{"formula": "Co2Fe2Ge", "sg": "R-3m", "case": "(0001) face, 12.4 Å slab", "xc": "DFT-PBEsol", "electronic DOS in a window of about ±0.2 eV centered on the Fermi energy [states/eV per atom]": 0.627, "electron spin polarization in an energy window around E_F [%]": -16.22, "highest spin magnetic moment among all atomic sites [Bohr magnetons]": 2.880}
{"formula": "CoHf2Ni6", "case": "slab model of the (001) surface, thickness: approx. 12 Å, indexing: ordered cell, substitution: Pt for outermost Ni", "xc": "DFT-r2SCAN", "electronic DOS in a window of about ±0.2 eV centered on the Fermi energy [states/eV per atom]": 0.781, "electron spin polarization in an energy window around E_F [%]": -29.53, "highest spin magnetic moment among all atomic sites [Bohr magnetons]": 1.520}
{"formula": "IrNi2Rh", "sg": "I-4m2", "xc": "MS1", "electronic DOS in a window of about ±0.2 eV centered on the Fermi energy [states/eV per atom]": 1.201, "average Fermi velocity [10⁵ m/s]": 3.008}
{"formula": "C2Sb2Ti3V", "sg": "P3m1", "case": "(11-20) face, 4.8 Å slab", "xc": "DFT-r2SCAN", "electronic DOS in a window of about ±0.2 eV centered on the Fermi energy [states/eV per atom]": 0.537}
{"formula": "Cu4ScY5", "sg": "P4/mmm", "case": "(110) face, 4.8 Å slab", "xc": "DFT-r2SCAN", "electronic DOS in a window of about ±0.2 eV centered on the Fermi energy [states/eV per atom]": 1.054}
{"formula": "NiPt3", "case": "slab model of the (100) surface, around 8 angstroms thick, outermost nickel swapped out for tungsten", "xc": "HISS", "remark": "doubtful: a missing or small moment may come from starting with too little spin, or none", "electronic DOS in a window of about ±0.2 eV centered on the Fermi energy [states/eV per atom]": 0.595}
{"formula": "ZrCu3", "sg": "P63/mmc", "case": "(0001) surface, 4.2 Å film", "xc": "DFT-PBEsol", "remark": "doubtful", "electronic DOS in a window of about ±0.2 eV centered on the Fermi energy [states/eV per atom]": 0.974}
{"formula": "Nb3Ge2", "sg": "P4/mbm", "case": "(100) surface, 6.8 Å film", "xc": "DFT-HSE06", "electronic DOS in a window of about ±0.2 eV centered on the Fermi energy [states/eV per atom]": 0.731}
{"formula": "CrRu3", "sg": "Pmmn", "case": "(001) face, 13.8 Å slab", "xc": "DFT-r2SCAN", "electronic DOS in a window of about ±0.2 eV centered on the Fermi energy [states/eV per atom]": 0.909}
{"formula": "CuInLu", "sg": "P-62m", "xc": "AM05", "remark": "doubtful", "electronic DOS in a window of about ±0.2 eV centered on the Fermi energy [states/eV per atom]": 0.406}
{"formula": "CaF6Sb", "sg": "R-3", "xc": "SG4", "remark": "doubtful: the cells may differ in a second way, such as a distortion that only some of them made, so their differences needn't come from the stated change", "electronic DOS in a window of about ±0.2 eV centered on the Fermi energy [states/eV per atom]": 0.573}
{"formula": "AlTaTi", "case": "slab model of the (10-10) surface, ~8 Å thick", "xc": "WC", "electronic DOS in a window of about ±0.2 eV centered on the Fermi energy [states/eV per atom]": 0.941}
{"formula": "Co5Cr", "sg": "Amm2", "case": "(010) face, 6.1 Å slab", "xc": "DFT-r2SCAN", "remark": "doubtful", "electronic DOS in a window of about ±0.2 eV centered on the Fermi energy [states/eV per atom]": 0.870, "electron spin polarization in an energy window around E_F [%]": -44.26, "highest spin magnetic moment among all atomic sites [Bohr magnetons]": 2.421}
{"formula": "FeNi6Pd2", "sg": "C2/m", "xc": "DFT-r2SCAN", "electronic DOS in a window of about ±0.2 eV centered on the Fermi energy [states/eV per atom]": 0.831, "electron spin polarization in an energy window around E_F [%]": -69.44, "highest spin magnetic moment among all atomic sites [Bohr magnetons]": 3.281}
{"formula": "As2GdNi4", "sg": "P4_2/mnm", "case": "(100) face, 10.8 Å slab", "xc": "PBEsol+U", "electronic DOS in a window of about ±0.2 eV centered on the Fermi energy [states/eV per atom]": 0.965, "electron spin polarization in an energy window around E_F [%]": 1.28, "highest spin magnetic moment among all atomic sites [Bohr magnetons]": 6.938}
{"formula": "WPd3", "sg": "I4/mmm", "case": "(100) surface, 5.8 Å film", "xc": "DFT-r2SCAN", "electronic DOS in a window of about ±0.2 eV centered on the Fermi energy [states/eV per atom]": 0.975}
{"formula": "SZr", "sg": "P4/nmm", "case": "(100) face, 16.1 Å slab", "xc": "HSE03", "electronic DOS in a window of about ±0.2 eV centered on the Fermi energy [states/eV per atom]": 0.434}
{"formula": "HfNiSi2", "sg": "P4/nmm", "case": "(100) face, 11.0 Å slab", "xc": "DFT-r2SCAN", "electronic DOS in a window of about ±0.2 eV centered on the Fermi energy [states/eV per atom]": 0.510}
{"formula": "GaIn3Mg4", "sg": "P4/mmm", "case": "(110) face, 11.3 Å slab", "xc": "HSE12", "remark": "doubtful", "electronic DOS in a window of about ±0.2 eV centered on the Fermi energy [states/eV per atom]": 0.426}
{"formula": "Co2MgNb", "case": "slab model of the (110) surface, around 11 angstroms thick, outermost magnesium swapped out for indium", "xc": "HSEsol", "electronic DOS in a window of about ±0.2 eV centered on the Fermi energy [states/eV per atom]": 0.445, "electron spin polarization in an energy window around E_F [%]": 6.49, "highest spin magnetic moment among all atomic sites [Bohr magnetons]": 1.623}
{"formula": "Ag2Al8Cu3", "sg": "Cmmm", "case": "(110) face, 13.7 Å slab", "xc": "HSEsol", "electronic DOS in a window of about ±0.2 eV centered on the Fermi energy [states/eV per atom]": 0.274}
{"formula": "MoNb2W2", "sg": "Fmm2", "case": "(110) face, 6.5 Å slab", "xc": "HISS", "electronic DOS in a window of about ±0.2 eV centered on the Fermi energy [states/eV per atom]": 0.711}
{"formula": "AgCr2S4", "sg": "C2/m", "case": "(001) face, 15.8 Å slab", "xc": "DFT (LDA)", "electronic DOS in a window of about ±0.2 eV centered on the Fermi energy [states/eV per atom]": 0.493, "electron spin polarization in an energy window around E_F [%]": 44.07, "highest spin magnetic moment among all atomic sites [Bohr magnetons]": 2.787}
{"formula": "Ca4Sr3Zn", "sg": "P4/mmm", "case": "(110) face, 5.5 Å slab", "xc": "DFT-HSE06", "electronic DOS in a window of about ±0.2 eV centered on the Fermi energy [states/eV per atom]": 0.990}